Simulation summary

1. reaction cyclo[CH2CH2CH2CHCH]* → cyclo[CH2CH2CHCHCH]* + H* on Si-terminated TiSi(210) (axes b < c < a): harmonic transition-state theory on optB88-vdW//rev-vdW-DF2 (remark: the same calculation in rev-vdW-DF2 missed its lab check on barriers) decadic logarithm of the forward rate coefficient in s⁻¹ at 200 °C 4.7, decadic logarithm of the forward rate coefficient in s⁻¹ at 300 °C 6.0, decadic logarithm of the forward rate coefficient in s⁻¹ at 400 °C 6.9, log10 of the backward rate constant in site⁻¹ s⁻¹ at 300 °C and unit coverages 9.8, log10 of the reaction probability per incident gas molecule at 300 °C -3.4
2. Ru(acac)3* + O* → Ru(CH3C(O)CHC(CH2)O)(acac)2* + OH* on Ru(10-11), acac: acetylacetonate: harmonic transition-state theory on optB88-vdW//rev-vdW-DF2 (remark: the same calculation in rev-vdW-DF2 missed its lab check on barriers; close to its periodic image, so may depend on the cell's size; the barrier may be too low, as DFT didn't follow the whole path) 200 °C forward rate constant per site at unit coverages, log10(k/s⁻¹) 3.9, 300 °C forward rate constant per site at unit coverages, log10(k/s⁻¹) 5.4, 400 °C forward rate constant per site at unit coverages, log10(k/s⁻¹) 6.6, log10 of the backward rate constant in site⁻¹ s⁻¹ at 300 °C and unit coverages 4.7
3. reaction Ti(CH3C(CH3)O)* → Ti* + CH3C(CH3)O* on Si-terminated C54-TiSi2(111): harmonic transition-state theory on rev-vdW-DF2 (remark: this method missed its lab check on barriers; the barrier may be too low, as DFT didn't follow the whole path) decadic logarithm of the forward rate coefficient in s⁻¹ at 200 °C -3.5, decadic logarithm of the forward rate coefficient in s⁻¹ at 300 °C -0.8, decadic logarithm of the forward rate coefficient in s⁻¹ at 400 °C 1.2, log10 of the backward rate constant in site⁻¹ s⁻¹ at 300 °C and unit coverages 7.2
4. conversion of adsorbed NH2 and adsorbed oxygen into adsorbed NH and adsorbed OH on Mo(110): harmonic transition-state theory on RPBE//rev-vdW-DF2 200 °C forward rate constant per site at unit coverages, log10(k/s⁻¹) 2.3, 300 °C forward rate constant per site at unit coverages, log10(k/s⁻¹) 4.1, 400 °C forward rate constant per site at unit coverages, log10(k/s⁻¹) 5.4, log10 of the backward rate constant in site⁻¹ s⁻¹ at 300 °C and unit coverages 6.3
5. the reaction Mo(PF3)5* → Mo(PF3)4* + PF3* on Si-terminated tetragonal MoSi2(112): harmonic transition-state theory on r2SCAN+rVV10//rev-vdW-DF2 (remark: the same calculation in rev-vdW-DF2 missed its lab check on barriers) decadic logarithm of the forward rate coefficient in s⁻¹ at 200 °C -1.0, decadic logarithm of the forward rate coefficient in s⁻¹ at 300 °C 1.7, decadic logarithm of the forward rate coefficient in s⁻¹ at 400 °C 3.5
6. CHNH2* dissociation into NH2* and CH* on the N/Ti-terminated TiN(100) surface: harmonic transition-state theory on RPBE//rev-vdW-DF2 decadic logarithm of the forward rate coefficient in s⁻¹ at 200 °C 4.7, decadic logarithm of the forward rate coefficient in s⁻¹ at 300 °C 6.3, decadic logarithm of the forward rate coefficient in s⁻¹ at 400 °C 7.5, log10 of the backward rate constant in site⁻¹ s⁻¹ at 300 °C and unit coverages 5.0
7. reaction RhCp(CO)2* + O* → Rh(cyclo[CCHCHCHCH])(CO)2* + OH* on Rh(211): harmonic transition-state theory on rev-vdW-DF2 (remark: this method missed its lab check on barriers; a bond is so stretched that an adsorbate may be little more than its pieces; the barrier may be far too high, as the path may not begin at the reactant's lowest pose) 200 °C forward rate constant per site at unit coverages, log10(k/s⁻¹) -1.4, 300 °C forward rate constant per site at unit coverages, log10(k/s⁻¹) 1.1, 400 °C forward rate constant per site at unit coverages, log10(k/s⁻¹) 2.9
8. the reaction AlCl3* → AlCl2* + Cl* on Ir(111): harmonic transition-state theory on rev-vdW-DF2 (remark: this method missed its lab check on barriers) decadic logarithm of the forward rate coefficient in s⁻¹ at 200 °C 9.5, decadic logarithm of the forward rate coefficient in s⁻¹ at 300 °C 10.1, decadic logarithm of the forward rate coefficient in s⁻¹ at 400 °C 10.5, log10 of the backward rate constant in site⁻¹ s⁻¹ at 300 °C and unit coverages 9.5, log10 of the reaction probability per incident gas molecule at 300 °C 0.0